Calculated properties

MoGeSi (I4mm) / GGA-PBE / ρ0λ along c 45.76 10⁻¹⁶ Ω m²
VPdSi (P4/nmm) / GGA-PBEsol / ρ0λ along c 30.80 10⁻¹⁶ Ω m²
Ga3Pt2 (P-3m1), biaxial ε∥ = +1.5%, (0001) plane / r2SCAN meta-GGA / ρ0λ along c 22.39 10⁻¹⁶ Ω m² / E_strain 3.513 meV per atom / direction-averaged in-plane stress σip (positive for tension) 2.413 GPa
L1₁-ordered CuPt, uniaxial strain ε = +1.5% along [0001] / GGA-PBEsol / ρ0λ along c 13.09 10⁻¹⁶ Ω m² / E_strain 2.630 meV per atom / stress along the uniaxial loading direction (positive for tension) 3.977 GPa
LaRu2P2 (I4/mmm), on the lattice of LaRu2Si2 / GGA-PBEsol / ρ0λ along c 11.06 10⁻¹⁶ Ω m²
rock-salt TiC, biaxial ε∥ = +1.6%, (001) plane / optB88-vdW / ρ0λ along c 25.09 10⁻¹⁶ Ω m²
alpha-Ti (P63/mmc), at 3 GPa / RPBE / ρ0λ along c 10.21 10⁻¹⁶ Ω m²
LuAuGe (P63mc), +4.5% biaxial strain in the (0001) plane / GGA-PBEsol / ρ0λ along c 98.53 10⁻¹⁶ Ω m² / E_strain 54.91 meV per atom / direction-averaged in-plane stress σip (positive for tension) 9.297 GPa
ZrInN2 (P4/mmm), 1 + 1 superlattice / GGA-PBEsol / ρ0λ along c 12.76 10⁻¹⁶ Ω m²
hexagonal close-packed Zr / DFT-LDA / ρ0λ along c 9.433 10⁻¹⁶ Ω m²
W2Ge3 (I4/mmm) / r2SCAN meta-GGA / ρ0λ along c 16.08 10⁻¹⁶ Ω m²
NbSiAs (P4/nmm) / GGA-PBEsol / ρ0λ along c 61.96 10⁻¹⁶ Ω m²